Relaxed structures from a DFT study of the aqueous cleavage of the Si-O bond of Si(OH)2-O in the ring Si(OH)2O(Si(OH)2O)2 (a cluster model of strained SiO2) by HF2⁻; 3 further explicit waters

They can include metastable forms and fragments. Learned potentials proposed many of the starting structures.

An intermediate (2 F, 13 H, 12 O and 3 Si atoms, charge -1, singlet), relaxed in B3LYP-D4 in a continuum of water:
30
pbc="F F F"
O -2.752 0.633 -2.728
Si -1.336 0.391 -1.953
O -0.245 0.229 -3.149
O -0.981 1.669 -0.982
Si -0.192 1.635 0.467
O -1.114 2.303 1.63
O 1.129 2.594 0.415
O 0.196 0.081 0.73
Si -0.512 -1.496 0.318
O 1.047 -2.054 0.003
O -1.257 -1.524 1.833
O -1.384 -0.916 -0.988
F 3.502 1.297 -0.371
F -1.128 -3.093 0.024
O 2.114 -0.538 -2.084
O -2.943 0.53 2.478
O 2.795 -0.064 1.462
H -3.542 0.818 -2.2
H 0.668 -0.025 -2.842
H -1.86 1.737 1.965
H 1.93 2.278 -0.045
H 1.068 -2.994 -0.228
H -1.732 -2.353 1.992
H 1.816 -0.113 1.275
H 1.821 -1.109 -1.336
H 2.611 0.183 -1.655
H -2.388 -0.263 2.272
H -3.71 0.462 1.888
H 3.263 0.68 0.442
H 3.117 -0.975 1.365
